DFT results

CdCl8La2 (space group C2/m) / r2SCAN+rVV10 / main component V_zz of the EFG tensor at La -8.04 ×10²¹ V/m² / La-site field-gradient asymmetry parameter 0.46 / La quadrupolar coupling constant C_Q (absolute value) 40.0 MHz / highest La NQR frequency 8.40 MHz / main component V_zz of the EFG tensor at Cd 4.76 ×10²¹ V/m² / Cd-site field-gradient asymmetry parameter 0.55
perovskite F3RbV / HSE06 / highest V on-site moment magnitude within atom-centered spheres 2.29 Bohr magnetons
PdSiSr2 (space group Amm2) / r2SCAN / volume-normalised absorption cross-section of a small spherical particle in water over 400–700 nm 25 μm²/μm³ / volume-normalised absorption cross-section of a small spherical particle in water over 700–1350 nm 4.7 μm²/μm³
Sb4TaV4 (space group I4/m) / r2SCAN / d(log moment)/d(log volume) 3.26 / bulk modulus 53.9 GPa